Computed values

According to TASK, Al3Cr4 (space group I4/mmm) (biaxially strained by +1.6% in the (001) plane) has a density of states within about 0.2 eV of the Fermi level of 1.097 states/eV per atom, a spin polarisation near the Fermi level of 49.63 % and a largest spin moment on one atom of 2.661 μB.
According to PBEsol, Al2C2Cr3Nb (space group P3m1) (biaxially strained by -2% in the (0001) plane) (remark: doubtful: the average over energy may be far from the value at the Fermi level itself, and can even change the other way) has a density of states within about 0.2 eV of the Fermi level of 0.685 states/eV per atom.